olivine-type calcium thiosilicate | r2SCAN | net magnetization 0.00 μ_B/atom
monoclinic Zr5O2N (space group C2/c, #15), interstitial hydrogen atom (H_{i}) | r2SCAN | binding energy for single-H insertion 0.66 eV | ΔV on adding one H atom 2.0 Å^3 | M_tot(host cell + one H atom) − M_tot(host cell) 0.00 Bohr magnetons